A surface W atom (bonded to H and 10 W, and to C of the adsorbate; level with the adsorbate-free surface's top heavy atom) beside reacted thiophene (split into C4H4 (on W) and S (on W)) on clean W(110) (at a coverage of 0.88/nm²) was studied in r²SCAN+rVV10 (remark: other products may be lower), where its bond length W-H equals 2.15 Å, its shortest bond length W-W equals 2.68 Å, its longest bond length W-W equals 3.16 Å and its bond length W-C (to the adsorbate) equals 2.41 Å.
Within r²SCAN+rVV10 with HSE06 band edges + a hydrogenic model with r²SCAN's band mass, Li on Sn's site in alpha-SnO in P4/nmm (in the growth that favours it most, with chemical potentials relative to the elements of -1.95 eV for Li and 0 eV for Sn) (remark: an unsure finite-size correction; not checked against measurements) is found to have a formation energy with Fermi level at valence band top (charge 0) of 0.51 eV.